Si(001) with an overlayer of SiO2 (model 3), Si atom (bonded to 2 O at 1.67 Å, 1 B at 1.95 Å and 1 Si at 2.39 Å; bonded to the added B; 0.4 Å into the amorphous SiO2 from the interface) at a Si dangling bond (backed by three Si, a centre of the Pb family) with B in place of the Si (charge -1; spin moment 1 μB; 1.1 Å into the Si from the interface) in a stack by HSE06 ΔSCF (remark: atoms' shifts narrowly missed their lab check; one small model of the interface; the mean of any spin-split line; the frozen core made Si's shifts 12% too large in test molecules; includes this model's interface dipole) => Si 2p core-level shift relative to the mean binding energy inside defect-free Si 1.02 eV
SiO2 on the polar faces of 4H-SiC, Si atom (bonded to 4 C at 1.73 to 1.95 Å; 2.8 Å from the defect's centre; 3.7 Å into the 4H-SiC from the interface at the Si face (0001) of 4H-SiC) at a Si vacancy (charge +2; 5.8 Å into the 4H-SiC from the interface at the Si face (0001) of 4H-SiC) in a stack by HSE06 ΔSCF (remark: atoms' shifts narrowly missed their lab check; one small model of the interface; atoms move off their sites; the frozen core made Si's shifts 12% too large in test molecules) => Si 2p CLS vs. the same atom with the defect absent 1.19 eV
amorphous SiO2 with an amorphous Al2O3 overlayer, Si atom (bonded to 4 O at 1.56 to 1.76 Å; 3.8 Å from the defect's centre; 0.3 Å into the amorphous Al2O3 from the interface) at an O vacancy with added 2 H (charge +4; 2.4 Å into the amorphous Al2O3 from the interface) in a stack by PBEsol ΔSCF on HSE06 geometries (remark: atoms' shifts narrowly missed their lab check; one small model of the interface; includes a wider rearrangement of the stack; an unsure alignment; atoms move off their sites; the passivant doesn't stay bonded at the defect; the frozen core made Si's shifts 12% too large in test molecules; includes this model's interface dipole) => Si 2p XPS peak shift toward higher binding energy from the average position inside the amorphous SiO2 before the defect is introduced 1.52 eV, Si 2p ΔBE (initial-state part, ref. mean BE inside a-SiO2 without the defect) 1.76 eV, core-hole screening part of the silicon 2p XPS peak shift from the mean position inside the defect-free amorphous SiO2 layer -0.24 eV
hexagonal boron nitride, Si-B pair (Si(B)–B(N)), at the measured lattice, charge +1, atom: Si with 3 N at 1.70 to 1.92 Å and 1 B at 1.85 Å, part of the defect by r2SCAN ΔSCF (remark: such values missed their lab check; the frozen core may make Si's shifts 10 to 20% too large) => ΔEB(Si 2p) relative to Si_B (q = +1) -0.91 eV, initial-state component of the Si 2p XPS chemical shift, referenced to silicon substituting for boron in the +1 charge state -0.61 eV, final-state contribution to the Si 2p core-level shift relative to Si on the B site in charge state +1 -0.30 eV